Computed values

Calculations on AlPd (space group P213) (no grain boundaries, completely diffuse surface scattering, orientation average) with RPBE + a Boltzmann size-effect model (remark: not checked against measurements; its bulk resistivity comes from a calculation that missed its lab check; leaves out conduction by topological surface states) yield a thin-film resistivity at 295 K (5 nm thick) of 30.8 μΩ cm, a thin-film resistivity at 295 K (10 nm thick) of 22.6 μΩ cm, a thin-film resistivity at 295 K (20 nm thick) of 18.2 μΩ cm and a thin-film resistivity at 295 K (50 nm thick) of 15.4 μΩ cm. Calculations on gaseous NMe2 (name: dimethylaminyl radical) with ωB97X-D3(BJ) yield a shortest C-H bond length of 1.091 Å, a longest C-H bond length of 1.101 Å and a C-N bond length of 1.437 Å. Calculations on an In atom (bonded to 5 O; 3.68 Å from the defect) at an O vacancy (charge 0; the missing O was bonded to 1 Ga and 2 Zn; nearest metals Ga at 1.6 Å, Zn at 1.7 Å, Zn at 2.1 Å, Zn at 2.9 Å and Ga at 3.0 Å) in amorphous InGaZnO4 of low density (5.24 g/cm³) with r2SCAN (remark: not checked against measurements; a learned potential made the glass; includes a lasting rearrangement of the glass; with the core hole its sign may differ) yield an initial-state In 1s binding-energy shift (relative to its element's mean in the defect-free film) of 0.18 eV and an initial-state In 1s binding-energy shift (relative to the same atom without the defect) of 0.28 eV. Calculations on an isolated neutral S–Co atom pair (different orbitals for different spins, lowest state found) with scalar-relativistic MP2 (remark: less sure, as one determinant describes the pair poorly; unlike r2SCAN's) yield a net number of unpaired spins (0.35 Å apart) of 3 and a net number of unpaired spins (1.8 Å apart) of 1. With r²SCAN+rVV10//rev-vdW-DF2, we obtain for the reaction 2 NiCp2(g) + Si2H6(g) → Ni2Si(s) + cyclo[CH(SiH3)CHCHCHCH](g) + 3 CpH(g) (remark: this method missed its lab check, putting depositions too far uphill) an electronic reaction energy of -2.99 eV, a reaction free energy with each gas at 1 bar (200 °C) of -3.47 eV, a reaction free energy with each gas at 1 bar (300 °C) of -3.60 eV and a reaction free energy with each gas at 1 bar (400 °C) of -3.72 eV. With RPBE ΔSCF on r²SCAN+rVV10 geometries, we obtain for an O atom (bonded to C, and to Ru of the surface; accepting an H bond from O) of intact adsorbed acetylacetone (enol) on bare Ru(0001) slab (adsorption density 0.99 nm⁻²) (remark: not checked against measurements) a core-level O 1s binding-energy shift (relative to O bonded to C in gaseous Hacac, after adding the adsorbate-free surface's work function) of -1.15 eV. Calculations on CO2 adsorbed on N/Ti-terminated TiN(100) with rev-vdW-DF2 yield a shortest bond from adsorbate O to surface Ti of 2.22 Å, a shortest bond from adsorbate C to surface N of 1.41 Å, a shortest bond from adsorbate C to surface Ti of 2.63 Å and a O-C bond length within the adsorbate of 1.28 Å. With r2SCAN, we obtain for AlAs (space group F-43m) (tensile loading in the [110] direction, uniaxial stress state) (remark: not checked against measurements) an engineering tensile strain at the peak stress of 27.5 %. Calculations on the gas-phase dissociative ionization e⁻ + InMe(SMe) → InMe + SMe⁺ + 2 e⁻ with PBE0-D3(BJ)//ωB97X-D3(BJ) (remark: not checked against measurements) yield a thermochemical threshold energy at 0 K of 10.73 eV. Calculations on an In atom (bonded to 5 O; to 6 O without the defect; 3.15 Å from the defect) at interstitial H (charge -1; as a hydroxyl; nearest metals Zn at 2.4 Å, Zn at 2.4 Å, Zn at 2.6 Å, In at 2.9 Å and In at 3.0 Å) in amorphous multicomponent oxide with In, Ga and Zn cations in a mole ratio of 2:1:2 with r2SCAN (remark: such values missed their lab check, which had only other elements; a learned potential made the glass; it may ionize in a larger cell; metals trap two of the electrons, and in HSE06 such forms are almost never as stable as charge +1; includes a lasting rearrangement of the glass) yield a quadrupole coupling C_Q of ¹¹⁵In of 244 MHz and a field-gradient asymmetry η of 0.76. Calculations on the gas-phase ion-pair formation e⁻ + ZrCl3(OSiMe3) → ZrCl3⁻ + OSiMe3⁺ (rearranged) + e⁻ with ωB97M-V//ωB97X-D3(BJ) (remark: not checked against measurements; a ground state's spin is unsure) yield a thermochemical threshold energy at 0 K of 10.29 eV. Calculations on an O atom (bonded to 3 In and 1 Zn; 3.84 Å from the defect) at an O vacancy holding one H (charge -1; as H on metal; the missing O was bonded to 1 In, 1 Ga and 2 Zn; nearest metals Zn at 1.9 Å, Ga at 1.9 Å, In at 2.2 Å, Zn at 2.3 Å and Zn at 3.4 Å) in amorphous multicomponent oxide with In, Ga and Zn cations in a mole ratio of 5:1:6 with r2SCAN (remark: not checked against measurements; a learned potential made the glass; it may ionize in a larger cell; metals trap two of the electrons, and in HSE06 such forms are almost never as stable as charge +1; without the cell's charged background, about 0.2 eV higher per unit of positive charge; with the core hole its sign may differ) yield an initial-state O 1s binding-energy shift (relative to its element's mean in the defect-free film) of -0.09 eV and an initial-state O 1s binding-energy shift (relative to the same atom without the defect) of 0.04 eV. Calculations on a surface W atom (bonded to 10 W, and to Si of the adsorbate; 0.1 Å above the adsorbate-free surface's top heavy atom; one of 3 alike) beside reacted Si(nPr)Cl3 (split into C3H7Si (on W) and 3 × Cl (on W)) on bare W(110) slab (adsorption density 0.88 nm⁻²) with r²SCAN+rVV10 (remark: other products may be lower) yield a shortest bond length W-W of 2.70 Å, a longest bond length W-W of 3.19 Å and a bond length W-Si (to the adsorbate) of 2.84 Å. With LC-ωPBE-D3(BJ)/SMD//B3LYP-D4, we obtain for Si–Ge bond cleavage in Si(GeH3)F2-GeH3 (a cluster model of SiGe) by F⁻ in aqueous solution (3 extra explicit H2O, [etchant] = 1 M, associative pathway) (remark: this method missed its lab check; ωB97M-V's barriers for Ge and SiGe are far above those from measured etch rates) a Gibbs energy barrier at 25 °C (largest rise from the reactants or any minimum reached first) of 65.2 kJ/mol and a log10 of the Eyring rate per bond in s⁻¹ (25 °C, 1 mol/L of etchant) of 1.4. Calculations on an ordered monolayer of the alcohol C18H38O (R-OH → RO* + H*, R = octadecyl, H* on a surface anion) on (-111) face of bare monoclinic HfO2 with r²SCAN+rVV10 on rev-vdW-DF2 geometries (remark: this kind of calculation missed its lab check; at one density or more, protons moved, so the layer isn't quite the equation's product) yield a packing density with the lowest energy per molecule (out of 2.29 and 4.58) of 2.29 molecules/nm². Calculations on Cu_i in a-C:H with 36 at.% H (total charge 0, sample mean over the set of cells) with r2SCAN (remark: the glass is a bond-switching model) yield a Bader charge of Cu (at the transition state of migration) of 0.14 e, a net spin moment (at the transition state of migration) of 1 μB, a distance from Cu to its nearest atom (at the transition state of migration) of 1.94 Å and a strain energy of the glass (at the transition state of migration) of -0.48 eV. Calculations on single Y atom on freestanding 1H-WS2 monolayer with an S divacancy formed by removing the top and bottom S atoms of one column with HSE06+rVV10 on r²SCAN+rVV10 geometries (remark: the same calculation in r2SCAN+rVV10 missed its lab check) yield a binding energy (at its deepest site, against the free atom, positive if bound) of 5.14 eV, an energy relative to the free atom (at the transition state for passing through) of 1.16 eV, an energy relative to an adatom on the pristine sheet (at its deepest site) of -3.30 eV and an energy relative to an adatom on the pristine sheet (at the transition state for passing through) of 3.00 eV. Calculations on a single Mo atom adsorbed at the B step edge (triangular microfacet) of Au(111) with RPBE (remark: the same calculation in r2SCAN+rVV10 missed its lab check on barriers; the adatom is metastable, as it's lower once it enters or rearranges the surface) yield a hopping barrier on the upper terrace of 0.104 eV. With PBE0-D3(BJ)/SMD//B3LYP-D4, we obtain for the aqueous cleavage of the Ti-O bond of Ti(OH)3-OSi(OH)3 (a cluster model of a silicate of Ti) by F⁻ (3 further explicit waters, etchant at 1 mol/L, a path on which the metal first binds the new group) (remark: this method missed its lab check; the change with temperature is unreliable; the metal has fewer neighbors than in many solids, so may react far more easily than its film; the metal may hold too few waters; ωB97M-V's barriers on metals are below measured ones; forms with a further bridge, which can be much lower, were left out) a log10 of the Eyring rate per bond in s⁻¹ (80 °C, 1 mol/L of etchant) of 5.8. With RPBE on r²SCAN geometries, we obtain for Ni migration by the vacancy mechanism in WSi2 (space group I4/mmm) (on W's site, paired with a vacancy of W) (remark: not checked against measurements; may not be converged with the cell's size) a solute-vacancy binding energy (positive if they attract) of 0.28 eV. Calculations on an interstitial titanium atom in zinc-blende GaP (space group F-43m) with r2SCAN (remark: the spin is unsure; a lower state may be missing) yield a unpaired electrons (charge +3) of 1, a unpaired electrons (charge +2) of 2, a unpaired electrons (charge +1) of 3, a unpaired electrons (charge 0) of 2, a unpaired electrons (charge -1) of 1 and a local moment on the Ti atom (charge +3, in its PAW sphere) of 0.69 μB. With ωB97M-V/C-PCM//B3LYP-D4, we obtain for the aqueous oxidation of the Si-H bond of Si(OSiH3)2(SiH3)-H (a cluster model of silicon's native oxide) by HO2⁻ (1 M etchant, +3 explicit H2O, multi-step oxidation) (remark: this method missed its lab check; the change with temperature is unreliable) a log10 of the Eyring rate per bond in s⁻¹ (80 °C, 1 mol/L of etchant) of 3.8. With r²SCAN+rVV10, we obtain for the etch step (*Si)SiH2(OH) + HCl(g) → *SiH + SiH2Cl(OH)(g) (HCl breaking the last Si-Si back bond) on Si(111), with one H on each top Si atom (1.15 nm² cell) (remark: its k-points omit Γ, so the gap may be too wide) a lowest unoccupied level of the slab (after the step, with any gaseous product gone, relative to vacuum) of -3.62 eV. With PBEsol on HSE06 geometries, we obtain for the model's only Al atom bonded to five O and one N in the amorphous Al2O3 in a stack of amorphous Al2O3 on an amorphous Si3N4 substrate (remark: atoms' shifts narrowly missed their lab check; one small model of the interface; the frozen core made Al's shifts 12% off in test molecules) an initial-state Al 2p binding-energy shift (relative to the mean line inside the amorphous Al2O3) of -0.37 eV.